Al2Mg2S5 in P-3m1 was studied in r2SCAN+rVV10, where its maximum over directions of the lattice thermal conductivity (LTC) at 300 K using r²SCAN with a dispersion correction equals 15.4 W/(m·K).
Sn4Sb2P in R-3m was studied in r2SCAN+rVV10, where its net magnetization equals 0.00 μB/atom.
Bi3Ba7O2 in I4/mmm was studied in r2SCAN+rVV10, where its formation enthalpy equals -1.73 eV atom⁻¹.
Within strained cells' stresses (r2SCAN+rVV10), TeSe5 in C2 is found to have a longitudinal elastic constant cl (input to AMSET) of 38 GPa.